We ran M06-SX on Se2Te in C2 and found that its calculated band-gap energy is 1.56 eV. We ran PET-OMat-S (machine-learned potential) on Ru$_{2}$Mo$_{3}$Nb$_{4}$ in P$\bar{3}$m1 and found that its single-crystal elastic constant C44 is 102.2 GPa, its Poisson's ratio (Hill) is 0.327, its v$_{L}$ (polycrystal) is 5.951 km s⁻¹, its v$_{t}$ (polycrystal) is 3.017 km s⁻¹ and its Debye characteristic temperature from elastic data is 396.1 K.